Computed values

When the (112) surface of Ba₃GeO₅ [I4/mcm, tetragonal] is calculated with r²SCAN, the E_surf is 0.8 J m⁻².
We ran r²SCAN on the (203) surface of germanium-III and found that its E_surf is 0.8 J m⁻². Experiment gives Ge (Fd-3m) a surface energy of 1.06 J/m² ({111} implied).
When the (100) surface of SnZnCu₂SeS₃ [Cm, monoclinic] is calculated with r²SCAN (remark: may be polar), the E_surf is 0.5 J m⁻².
We ran r2SCAN+rVV10 on the (310) surface of Ga₃CuHf₂ [Cm, monoclinic] and found that its E_surf is 1.9 J m⁻².
When the (20-21) surface of HfZr3N2 [P-3m1] is calculated with r²SCAN, the E_surf is 1.6 J m⁻².
When the (110) surface of stannite copper zinc germanium sulfide is calculated with r²SCAN (remark: may be polar), the E_surf is 0.6 J m⁻².
When the (111) surface of Fe8Co2Si [C2/m] is calculated with r²SCAN, the E_surf is 2.5 J m⁻².
We ran r²SCAN on the (10-11) surface of Li2CdO2 [P-3m1] and found that its E_surf is 0.7 J m⁻².
When the (114) surface of ZrHf₃O₈ [I-42m, tetragonal] is calculated with r²SCAN, the E_surf is 1.3 J m⁻².
We ran r2SCAN+rVV10 on the (213) surface of Li2ZnSiS4 [I-4] and found that its E_surf is 0.7 J m⁻².
We ran r²SCAN on the (0001) surface of Co₄Fe₅Ge [R-3m, rhombohedral] and found that its E_surf is 2.2 J m⁻².
We ran r2SCAN+rVV10 on the (01-11) surface of Pa₂NdO₆ [P-3m1, trigonal] and found that its E_surf is 1.1 J m⁻².